DFT results

compound  symmetry  theory  remark  result
MoCuPt  I4mm  PET-OMAD-S (machine-learned potential)  -  GH 96.47 GPa; isotropic Young's modulus in the Voigt–Reuss–Hill (VRH) scheme 252.8 GPa; single-crystal elastic constant C11 367.3 GPa; single-crystal elastic constant C12 140.1 GPa; single-crystal elastic constant C13 179.2 GPa; single-crystal elastic constant C33 276.6 GPa
ordered PtBr2.5Cl0.5I  Cm  HSE06+D3(BJ)  doubtful  mixing energy relative to PtCl3I and PtBr3I in the C2/m structure 10.20 meV atom⁻¹
LuGeS  P4/nmm  HISS  -  theoretical E_gap 0.00 eV
TaAl  Cmmm  r2SCAN+rVV10  -  volume 16.5 Å³ per atom